Crystal, Space group, System, Theory, Substitution energy [eV]
CrB-type strontium monogermanide, "Cmcm, #63", "Ca_Sr center, 1 out of 16", SevenNet-0 (machine-learned potential), -0.03